* ordered PbSnMg0.5Cd0.5S3 (C2): HSE06 calculated smallest direct gap 1.102 eV